Simulation summary

Crystal & Space group & Theory & Result \\
\hline
Hf2 N4 V1 Zr1 & No. 187 & DFT-HSE06 & formation energy -1.47 eV/atom \\
O7 Pb2 Sr1 Zr1 & No. 5 & r2SCAN50 & calculated smallest direct gap 4.994 eV \\
Co1 Ge1 Mn1 Zr1 & No. 216 & DFT-PBEsol & longitudinal speed of sound in a polycrystal 6.018 km/s; transverse speed of sound in a polycrystal 3.162 km/s; elastic Debye temperature 444.6 K \\
Bi1 Cs1 Mg1 & No. 129 & DFT-HSE06 & lattice constant a 5.035 Å; lattice constant c 9.186 Å; density 5.222 g/cm³; mean distance to the nearest neighbour 3.302 Å; mean distance from Cs to its 13 nearest neighbours 4.171 Å \\